Simulation summary

An O atom (neighbours Ga at 1.87 Å (which has 4 O), Ga at 1.96 Å (4 O), In at 2.18 Å (5 O); 2.03 Å from the defect) at an O vacancy holding one H (charge +1; as H on metal; the missing O was bonded to 1 In, 2 Ga and 1 Zn; nearest metals Ga at 2.0 Å, Ga at 2.2 Å, Zn at 2.2 Å, In at 2.6 Å and Ga at 2.9 Å) in amorphous In-Ga-Zn oxide (In:Ga:Zn = 2:3:1) was studied in HSE06 ΔSCF on r²SCAN geometries (remark: not checked against measurements; a learned potential made the glass; includes a lasting rearrangement of the glass; without the cell's charged background, about 0.2 eV higher per unit of positive charge), where its core-level O 1s binding-energy shift (relative to its element's mean in the defect-free film) equals 0.72 eV.